Calculated properties

According to r2SCAN+SOC, monoclinic intermetallic Cu3Au2Sn (space group C2) has a theoretical bandgap of 0.00 eV.
At the r²SCAN level, substitutional Nb on the Sn site in orthorhombic distrontium stannate (Sr2SnO4) (space group Cmce) (1 in every 4 substituted) shows a total spin magnetic moment of the cell of 1 μB.